DFT results

With HSE06, we obtain for substitutional N at the O site in low-density amorphous InGaZnO<sub>4</sub> (ρ = 5.53 g/cm³) (at an O site originally bonded to Zn at 2.07 Å, In at 2.09 Å, In at 2.15 Å, Zn at 2.17 Å) (remark: a learned potential made the glass; not checked against measurements, and a related check on crystals missed; a single hole may be bound too weakly; one site in one model) a transition level ε(+/0) measured down from the CBM of 1.27 eV, a transition level ε(0/−) measured down from the CBM of 0.48 eV, a transition level ε(+/0) measured from the VBM of 1.15 eV and a transition level ε(0/−) measured from the VBM of 1.94 eV. With HSE06, we obtain for V_O defect in amorphous In-Ga-Zn oxide, In/Ga/Zn = 3/2/1 (174-atom sample no. 5) (remark: a learned potential made the glass; not checked against measurements; the RPA puts such levels lower in energy) a thermodynamic (+2/0) level measured downwards from the conduction band minimum, with the site optimized separately for each charge state of -0.08 eV. With HISS, we obtain for an interstitial O<sub>2</sub> molecule in a-InZnO with In:Zn = 1:5 (at a site beside a void where it rests at charge 0 as a triplet O2 molecule, with O bonded to Zn at 2.35 Å, Zn at 2.46 Å, and O bonded to Zn at 2.43 Å) (remark: a learned potential made the glass; not checked against measurements, and a related check on crystals missed; one site in one model) a transition level ε(0/2−) measured down from the CBM of 1.20 eV, a transition level ε(0/−) measured down from the CBM of 1.23 eV and a transition level ε(−/2−) measured down from the CBM of 1.16 eV. Calculations on hydrogen interstitial (H_i) in amorphous In-Zn oxide with In:Zn = 2:1 (168-atom sample no. 5) with r2SCAN (remark: a learned potential made the glass; not checked against measurements; the RPA puts such levels lower in energy) yield a charge transition level ε(+1/-1) below the CBM using the lowest-energy site of each charge state (-1 state restricted to the hydride) of -1.25 eV. With HSE06, we obtain for O-site vacancy in 2:1 Ga:Zn amorphous oxide (cation atomic ratio) (mean over 18 sites with 2 Ga + 1 Zn around the O site) (remark: a learned potential made the glass; not checked against measurements; the RPA puts such levels lower in energy) a transition level ε(2+/0) measured down from the CBM of 0.48 eV and a (+2/0) charge transition level below the conduction band minimum, after any downhill hop in each charge state of 0.38 eV. With r²SCAN+rVV10, we obtain for substitutional C on the B site next to V_N in suspended monolayer h-BN (remark: the conduction band edge is a weakly bound state; such values missed their lab check) a transition level ε(2+/+) measured down from the CBM of 6.36 eV, a transition level ε(+/0) measured down from the CBM of 3.98 eV and a transition level ε(0/−) measured down from the CBM of 0.60 eV. With HSE06 (relaxed in HSE06), we obtain for N occupying the oxygen site in amorphous 4:2:3 In-Ga-Zn oxide (at an O site originally bonded to In at 2.07 Å, In at 2.10 Å, In at 2.17 Å) (remark: a learned potential made the glass; not checked against measurements, and a related check on crystals missed; the RPA puts such levels lower in energy; one site in one model) a transition level ε(+/−) measured down from the CBM of 0.49 eV. Calculations on interstitial hydrogen in amorphous indium gallium zinc oxide (In:Ga:Zn = 10:1:1) (mean over samples) with HISS (remark: a learned potential made the glass; not checked against measurements) yield a charge transition level ε(+1/-1) below the CBM using the lowest-energy site of each charge state (-1 state restricted to the hydride) of -0.92 eV.